We ran ωB97X-D3(BJ) on the pre-reactive complex in the gas-phase oxidative addition of HF to Rh(Me-amd)(CO) giving RhH(Me-amd)F(CO) (singlet; Me-amd: N,N'-dimethylacetamidinate) and found that its scissile F–H bond distance is 0.96 angstrom, its F-H Mayer bond order (bond broken by the reaction) is 0.90, its d(Rh–F) for the bond formed by the reaction is 3.66 angstrom, its MBO of the Rh–F bond that forms in the reaction is 0.02, its d(Rh–H) for the bond formed by the reaction is 2.83 angstrom and its MBO of the Rh–H bond that forms in the reaction is 0.00.
When an In atom (neighbours O at 2.07, 2.11, 2.21 and 2.24 Å; H at 1.75 Å; nearest metal Zn at 3.25 Å; 1.75 Å from the defect) at an O vacancy holding two H (charge 0; as two H on metals; the missing O was bonded to 4 In; nearest metals In at 2.1 Å, In at 2.3 Å, In at 2.4 Å, In at 2.8 Å and Zn at 3.7 Å) in amorphous In-Zn mixed oxide with a molar In-to-Zn ratio of 2:1 is calculated with LAK on r²SCAN geometries (remark: such values missed their lab check, which had only other elements; a learned potential made the glass), the ¹¹⁵In C_Q is -212 MHz and the quadrupolar asymmetry is 0.78.
We ran HISS on N on O's site with added H near the interface of amorphous HfO2 on amorphous InGa3Zn2O8 (0.6 Å into the amorphous InGa3Zn2O8 from interface 1) (remark: one site in one model; includes a wider rearrangement of the stack; the passivant doesn't stay bonded at the defect; not checked against measurements) and found that its hydrogen binding energy (positive when bound, relative to the free atom) for a charge-conserving reaction at q = +4 is 3.93 eV, its hydrogen binding energy (positive when bound, relative to the free atom) for a charge-conserving reaction at q = +3 is 3.19 eV, its hydrogen binding energy (positive when bound, relative to the free atom) for a charge-conserving reaction at q = +2 is 2.96 eV and its hydrogen binding energy (positive when bound, relative to the free atom) for a charge-conserving reaction at q = +1 is 3.16 eV.
We ran harmonic transition-state theory on optB88-vdW//rev-vdW-DF2 on the reaction Mo(CH2CHCH2)Cp(CO)2* → Mo(CH2CCH2)Cp(CO)2* + H* on Mo(321) precovered with 10.8 NH per nm² (surface cell area 1.67 nm²) (remark: the same calculation in rev-vdW-DF2 missed its lab check on clean surfaces' barriers; an adsorbed state may be short-lived; it may split as it lands; may be too fast, as any rise to the separated fragments isn't counted) and found that its log10 of the rate constant of the forward reaction in s⁻¹ at 200 °C is 1.4, its log10 of the rate constant of the forward reaction in s⁻¹ at 300 °C is 3.3 and its log10 of the rate constant of the forward reaction in s⁻¹ at 400 °C is 4.7.
When a surface Ga atom (bonded to 5 O; 1.7 Å below the adsorbate-free surface's top heavy atom) beside reacted SiCl4 (split into Cl2Si (on O) and 2 × Cl (on Ga)) on bare β-Ga2O3(010) (coverage 0.73 per nm²) is calculated with r²SCAN+rVV10 (remark: the surface is metastable, as it has a lower form; other products may be lower), the minimum Ga–O bond length is 1.84 angstrom and the Ga-O bond length (max) is 2.09 angstrom.
We ran HSE06 on interstitial hydrogen near the interface between Al₂O₃ and Si(001) (interface 1 (upper (001) face of Si, against Al₂O₃), 3.7 Å deep in Si, 2 bonded Si neighbours when charged +1, 1 when charged -1) (remark: one site in one model; its depth differs with its charge; this method missed its lab check; includes rebonding) and found that its vertical trap level ET − EV(Si) for charge 0 → +1 is 0.54 eV, its lattice relaxation energy following the vertical 0 → +1 transition is 0.21 eV and its configuration-coordinate difference ΔQ between the +1 and 0 charge states is 6.0 amu^½ Å.
We ran r²SCAN ΔSCF on r²SCAN+rVV10 geometries on a C atom (in C4H10AlO3; bonded to 2 H, O and C) of the adsorbed product of the step O-AlEt2* + O3 → O-AlEt(CH2CH2-OOOH)* (earlier: AlEt3 monomer binds at O-H and loses Et as C2H6) on surface-hydroxylated (0001) α-Al₂O₃ (areal density of bridging OH = 15.3 nm⁻²) (0.73 nm⁻² coverage) (remark: not checked against measurements; the product may have lower forms) and found that its ΔBE(C 1s) vs. C bonded to 3 H and C in AlEt3(g) is 0.04 eV, its carbon 1s initial-state core-level shift relative to C bonded to 3 H and C in gaseous AlEt3 is 1.08 eV and its final-state component of the C 1s core-level shift (CLS) vs. C bonded to 3 H and C in gas-phase triethylaluminum is -1.04 eV.
When a Ge vacancy with added H near the interface of pseudomorphic Si0.5Ge0.5 on Si(001) (z = 3.5 Å into Si₀.₅Ge₀.₅, with z = 0 at interface 1) is calculated with r2SCAN (remark: one site in one model; one charge is only metastable; the same calculation in HSE06 missed its lab check), the (+1/0) charge transition level above the VBM of Si₀.₅Ge₀.₅ is -0.30 eV.